Computed values

At the r2SCAN with semicore states level, an O atom (bonded to 1 In and 2 Zn at 1.92 to 2.05 Å) in amorphous InGaZnO4 of low density (4.75 g/cm³) (defect-free, quenched sample 6) (remark: such values missed their lab check; a learned potential made the glass) shows a ¹⁷O QCC (C_Q) of 5.44 MHz.